Computed values

According to RPBE, in-plane Zr diffusion at the Cu(111)/TiN(111) coincidence interface (N-terminated TiN) (4:3 heterointerface supercell, azimuthal angle 30°, misfit strain of -2.4% and -2.4% accommodated in TiN) (remark: the same calculation in r2SCAN missed its lab check; an idealized interface; may depend on the cell's width) has an energy barrier for Zr interstitial or interstitialcy migration along [-101] of 1.58 eV and an energy barrier for Zr interstitial or interstitialcy migration along [1-21] of 1.58 eV.